| crystal | case | method | remark | quadrupole coupling C_Q of ¹⁷O [MHz] |
|---|---|---|---|---|
| amorphous InGaZnO4 (cooled at 270 K/ps) | O atom (bonded to 1 In, 1 Ga and 2 Zn; 3.10 Å from the defect) at interstitial H (charge +1; as a hydroxyl; nearest metals Zn at 2.3 Å, In at 2.5 Å, Zn at 2.8 Å, In at 2.9 Å and Zn at 3.1 Å) | HSE06 on r2SCAN geometries | such values missed their lab check; a learned potential made the glass | 3.33 |